First-principles data

Calculations on hexagonal CuPtSr₂ in #194 ((0001) in-plane biaxial strain of +3%) with CHGNet 0.3.0 (machine-learned potential) yield a volume of 33 Å³ per atom.